h-BN in P6₃/mmc, C_B, net magnetization 1 μB (q = 0), 0 μB (q = -1); DD-r2SCAN (remark: such values missed their lab check); luminescence band width at 0 K for capture of a hole by the defect with charge -1: 0.70 eV
(101̄4) NiCl₂ with one additional NiCl₂ unit, reaction Ni* + 2 Cl* + 2 THF(g) → NiCl2(THF)2(g) at the added Ni atom (originally bonded to 4 Cl), cell area 1.44 nm²; ωB97M-V//r2SCAN+rVV10 (remark: not checked against measurements); net reaction energy per atom removed: -0.59 eV
(0001) surface of GaN with an Cl : top-Ga ratio of 3 : 4, ligand transfer Cl* + Hhfac → hfac* + HCl, which hands hfac to a top Ga atom (originally bonded to 3 N and 2 Cl), cell area 1.05 nm²; r2SCAN+rVV10 (remark: not checked against measurements; other bonds change too; the polar slab has an unscreened field); reaction energy from the separated reactants to the separated products: 0.40 eV; energy change from the separated reactants to the products as adsorbed, desorption not included: 0.35 eV
HCOO adsorbed on CO-precovered Ir(211) with 9.1 CO per nm², A = 1.09 nm²; rev-vdW-DF2 (remark: this method missed its lab check on clean surfaces); ΔE_form with H₂O, CH₄ and H₂ gases as the energy reference: 1.28 eV; adsorption energy penalty vs. the clean surface (positive = weaker binding): 0.86 eV